DFT-HSE06 run on MgPdO3 (space group R-3) finished: ΔEf = -1.36 eV atom⁻¹
SevenNet-0 (machine-learned potential) run on rhombohedral KIBr2 (space group R-3m, no. 166) finished: isotropic shear modulus μ (Hill approximation) = 0.78 GPa, Young's modulus (Voigt–Reuss–Hill average) = 2.24 GPa, elastic stiffness coefficient c11 = 5.23 GPa, elastic stiffness coefficient c12 = 3.76 GPa, elastic stiffness coefficient c13 = 5.97 GPa, elastic stiffness coefficient c33 = 15.11 GPa
TM run on Fe6Co3PtNi2 (space group P4/mmm), Zn substituting for Fe (site 2 of 3), 16.7% Zn finished: density of electronic states g(E) within roughly 0.4 eV on either side of the Fermi level = 0.830 states/eV per atom, spin polarization near the Fermi level = -64.59 %, net spin magnetic moment per cell = 20.73 μ_B, maximum spin magnetic moment on a single atom = 2.921 μ_B
DFT-HSE06 run on orthorhombic YScO3 (yttrium scandate) (space group Pnma, no. 62), Sr_Sc defect, 1 in 8 finished: calculated max. energy gap near EF = 4.034 eV, calculated ε(lowest unoccupied) − ε(highest occupied) = 1.985 eV, net spin magnetic moment per cell = 1 μ_B, maximum spin magnetic moment on a single atom = 0.674 μ_B [measured: YScO3 (amorphous): band gap 6.0 eV (film)]
DFT-PBEsol run on orthorhombic YbF3 (ytterbium fluoride) (space group Pnma, no. 62), (010) surface plane, 16.9 Å film (remark: 4f levels left out) finished: E_vac − E_CBM = 2.32 eV
DFT-PBEsol run on tetragonal RuHfLa2As2O2 (space group P-4m2, no. 115) finished: volume per atom = 18.7 A^3/atom
DFT-r2SCAN run on orthorhombic AuSbTe2 (space group Cmmm, no. 65), neutral Te_Sb defect, 32-atom cell finished: density of electronic states g(E) within roughly 0.4 eV on either side of the Fermi level = 0.459 states/eV per atom
r²SCAN+rVV10 run on rhombohedral CuAlSe2 (copper aluminum diselenide) (space group R3m, no. 160), (11-20) surface plane, 7.9 Å film finished: E_vac − E_CBM = 3.99 eV
HISS run on ZnYPS, As_S defect in a sheet, 1 in 8 (remark: doubtful) finished: ionization potential (IP) = 6.68 eV
optB88-vdW run on orthorhombic MnCuBaSe3 (space group Cmcm, no. 63), (110) surface plane, 3.8 Å film finished: E_vac − E_CBM = 4.48 eV
optB86b-vdW run on YHfGe (space group P4/nmm), neutral Y-on-Hf antisite, 24-atom cell, from the pure elements (remark: doubtful: it includes the strain energy of another functional's geometry) finished: energy of formation = 0.36 eV
DFT-HSE06 run on orthorhombic Al4Ga3As6Sb (space group Imm2, no. 44), neutral Al_i defect, 28-atom cell, from the pure elements (remark: doubtful: it includes the strain energy of another functional's geometry) finished: energy of formation = 3.20 eV
r²SCAN+rVV10 run on hexagonal FeTaB4 (space group P6/mmm, no. 191), (11-20) surface plane, 6.2 Å film (remark: doubtful: the cells may be in different spin or electronic states, so their differences needn't come from the stated change) finished: density of electronic states g(E) within roughly 0.2 eV on either side of the Fermi level = 0.337 states/eV per atom
GAM run on LaPt4Zn6 (space group P-6m2), Au substituting for Zn (11-fold site), 1 in 18 finished: density of electronic states g(E) within roughly 0.4 eV on either side of the Fermi level = 0.400 states/eV per atom
EAM (force field) run on orthorhombic PdPt4Zr (space group Cmcm, no. 63) (remark: without LO-TO splitting) finished: top zone-centre optical mode = 196 cm⁻¹
DFT-PBEsol run on rhombohedral Al8Mn5, Pd_Mn defect (next to 6 Al and 6 Mn), 1 in 10 (remark: doubtful) finished: energy of substitution = -0.39 eV
r²SCAN+rVV10 run on tetragonal Fe2La3B2N3 (space group I4/mmm, no. 139), (100) surface plane, 7.3 Å film finished: density of electronic states g(E) within roughly 0.2 eV on either side of the Fermi level = 0.334 states/eV per atom, spin polarization near the Fermi level = 8.91 %, maximum spin magnetic moment on a single atom = 2.691 μ_B
r²SCAN+D4 run on orthorhombic CsGaBr4 (cesium tetrabromogallate) (space group Pnma, no. 62) finished: calculated smallest direct gap = 4.052 eV
AM05 run on tetragonal Ni4CoFe2 (space group I4/mmm, no. 139), Ru_Fe defect, 25% Ru finished: density of electronic states g(E) within roughly 0.4 eV on either side of the Fermi level = 1.412 states/eV per atom, spin polarization near the Fermi level = -22.71 %, net spin magnetic moment per cell = 12.99 μ_B, maximum spin magnetic moment on a single atom = 2.397 μ_B
DFT-PBEsol run on monoclinic Sn2Au4La3 (space group C2/m, no. 12), (010) surface plane, 9.4 Å film finished: density of electronic states g(E) within roughly 0.2 eV on either side of the Fermi level = 0.583 states/eV per atom
SOGGA run on tetragonal ZnCuPt2 (space group I4/mmm, no. 139), (100) surface plane, 9.9 Å film (remark: doubtful: it includes the strain energy of another functional's geometry) finished: E_surf = 2.11 J/m^2
DFT-r2SCAN run on hexagonal ZnAuRh2Ba4 (space group P-6m2, no. 187), (11-20) surface plane, 9.0 Å film finished: E_surf = 0.51 J/m^2
DFT-r2SCAN run on rhombohedral Ni6V7 (space group R-3m, no. 166), Nb_V defect (6-fold site), 1 in 28 finished: density of electronic states g(E) within roughly 0.4 eV on either side of the Fermi level = 1.173 states/eV per atom
MACE-MPA-0 (machine-learned potential) run on rhombohedral NiFe4 (space group R-3m, no. 166), (10-11) surface plane, 4.2 Å film finished: E_surf = 2.15 J/m^2
PET-OMat-S (machine-learned potential) run on orthorhombic Ir7Co3Fe2 (space group Cmmm, no. 65) finished: shear sound speed (polycrystalline) = 2.856 km s⁻¹, ΘD (elastic) = 398.4 K
DFT-r2SCAN run on orthorhombic ZrO2 (zirconium dioxide) (space group Pca2_1, no. 29), Hf_Zr defect, 1 in 8 finished: unit-cell edge length a = 5.279 Å, lattice constant b = 5.068 Å, c lattice constant = 5.092 Å, average nearest-neighbor distance at the 7-coordinate dopant site = 2.145 Å, relative change in volume per atom = -0.469 %
DFT-HSE06 run on tetragonal InZrTe (space group I4/mmm, no. 139) finished: density of electronic states g(E) within roughly 0.2 eV on either side of the Fermi level = 0.383 states/eV per atom
DFT-r2SCAN run on rhombohedral Cs3PS3 (space group R3m, no. 160), neutral P_S defect, 28-atom cell finished: net spin magnetic moment per cell = 1 μ_B, maximum spin magnetic moment on a single atom = 0.176 μ_B
DFT-r2SCAN run on Cu8Sb, (110) film, about 11 Å thick finished: electron work function = 4.61 eV
vdW-DF3-opt1 run on hexagonal GaMo4GeC2 (space group P-6m2, no. 187), (11-20) surface plane, 7.7 Å film finished: electron work function = 4.52 eV
r²SCAN+rVV10 run on NiCuF6 (space group R-3), (11-20) surface, 7.3 Å film (remark: doubtful) finished: net magnetic moment μ = 0.21 μ_B/atom
rVV10 run on orthorhombic NdTe3 (neodymium tritelluride) (space group Cmcm, no. 63), isolated sheet, 1 layer (remark: doubtful) finished: energy of cleavage = 0.43 J/m^2